With r2SCAN+D4, we obtain for CuAg [P3m1] an electronic density of states near the Fermi level (within about 0.2 eV) of 0.273 states/eV per atom and a mean carrier speed at the Fermi energy of 11.87 10⁵ m/s.

Calculations on CuCo [P6_3/mmc] with GGA-PBEsol yield an electronic density of states near the Fermi level (within about 0.2 eV) of 0.957 states/eV per atom, a mean carrier speed at the Fermi energy of 3.261 10⁵ m/s, a spin polarisation near the Fermi level of -63.58 % and a largest on-site spin moment of 1.560 μ_B.

With GGA-PBE, we obtain for SrZrNi4P4 [C2/m] (at 3 GPa) an electronic density of states near the Fermi level (within about 0.2 eV) of 0.321 states/eV per atom.

With LDA, we obtain for NbTi3Si4 [Pmmm] an electronic density of states near the Fermi level (within about 0.2 eV) of 0.560 states/eV per atom.

Calculations on hexagonal InNi2 [P6_3/mmc] (at 2.5 GPa) with GGA-PBE (remark: doubtful) yield an electronic density of states near the Fermi level (within about 0.2 eV) of 0.643 states/eV per atom.

Calculations on NbTaCN [P3m1] (+1.2% uniaxial strain along [0001]) with SCAN yield an electronic density of states near the Fermi level (within about 0.2 eV) of 0.501 states/eV per atom and a mean carrier speed at the Fermi energy of 3.875 10⁵ m/s.

With GGA-PBEsol, we obtain for Sr2HfMnO6 [P4/mmm] (-3% uniaxial strain along [001], other dimensions held) (remark: not the ground state; doubtful) an electronic density of states near the Fermi level (within about 0.2 eV) of 0.197 states/eV per atom and a spin polarisation near the Fermi level of 95.87 %.

Calculations on Cu2Ba2PSb [P-6m2] with GGA-PBE yield an electronic density of states near the Fermi level (within about 0.2 eV) of 0.212 states/eV per atom.

With AM05+U, we obtain for HgMgF3 [Pm-3m] an electronic density of states near the Fermi level (within about 0.2 eV) of 0.426 states/eV per atom.

With GGA-PBEsol, we obtain for NbTiN2 [P4/mmm] an electronic density of states near the Fermi level (within about 0.2 eV) of 0.463 states/eV per atom and a mean carrier speed at the Fermi energy of 7.684 10⁵ m/s.

With PW91, we obtain for cubic perovskite PbBaO3 (remark: doubtful) an electronic density of states near the Fermi level (within about 0.2 eV) of 0.112 states/eV per atom.

Calculations on Nb4CN3 [P-3m1] (+0.5% uniaxial strain along [0001]) with GGA-PBEsol yield an electronic density of states near the Fermi level (within about 0.2 eV) of 0.355 states/eV per atom, an elastic strain energy of 0.255 meV/atom and a uniaxial stress σ (positive in tension) of 1.639 GPa.

With AM05, we obtain for AlNi2W [Fm-3m] (at 8 GPa) an electronic density of states near the Fermi level (within about 0.2 eV) of 0.628 states/eV per atom.

With GGA-PBEsol, we obtain for LaPt [Cmcm] an electronic density of states near the Fermi level (within about 0.2 eV) of 0.733 states/eV per atom and a mean carrier speed at the Fermi energy of 5.468 10⁵ m/s.

Calculations on AlB2-type MoB2 (-2% biaxial strain in the (0001) plane) with r²SCAN yield an electronic density of states near the Fermi level (within about 0.2 eV) of 0.479 states/eV per atom, a mean carrier speed at the Fermi energy of 6.665 10⁵ m/s, an elastic strain energy of 12.15 meV/atom and an average of the two in-plane principal stresses (tension taken as positive) of -11.77 GPa.

With GGA-PBE, we obtain for Si2CSn [Pmm2] (at 3 GPa) an electronic density of states near the Fermi level (within about 0.2 eV) of 0.252 states/eV per atom and a mean carrier speed at the Fermi energy of 8.462 10⁵ m/s.

Calculations on HAsTe3 [R-3] with PBE+D3 yield an electronic density of states near the Fermi level (within about 0.2 eV) of 0.471 states/eV per atom.

Calculations on CuNi [P-6m2] with vdW-DF-C09 (remark: doubtful: the k-mesh, or the interpolation on it, may be too coarse) yield an electronic density of states near the Fermi level (within about 0.2 eV) of 0.848 states/eV per atom and a mean carrier speed at the Fermi energy of 3.402 10⁵ m/s.

With r2SCAN+D3(BJ), we obtain for cinnabar-type HgTe [P3121] (remark: doubtful) an electronic density of states near the Fermi level (within about 0.2 eV) of 0.480 states/eV per atom.

With LAK, we obtain for MgAg [R-3m] an electronic density of states near the Fermi level (within about 0.2 eV) of 0.293 states/eV per atom.

With r²SCAN, we obtain for VTaTiSi6 [P2] (+3% uniaxial strain along [010]) an electronic density of states near the Fermi level (within about 0.2 eV) of 0.307 states/eV per atom, an elastic strain energy of 15.55 meV/atom and a uniaxial stress σ (positive in tension) of 12.09 GPa.

With GGA-PBEsol, we obtain for RhTi [P-6m2] (on the lattice of TiCo) an electronic density of states near the Fermi level (within about 0.2 eV) of 1.073 states/eV per atom and a mean carrier speed at the Fermi energy of 3.093 10⁵ m/s.

With WC, we obtain for PtRuMn6C2 [P4/mmm] (on the lattice of Mn6RuPtN2) (remark: doubtful) an electronic density of states near the Fermi level (within about 0.2 eV) of 0.707 states/eV per atom, a spin polarisation near the Fermi level of 15.21 % and a largest on-site spin moment of 2.589 μ_B.

Calculations on Ti4HfC2N3 [R3m] with vdW-DF2 yield an electronic density of states near the Fermi level (within about 0.2 eV) of 0.303 states/eV per atom.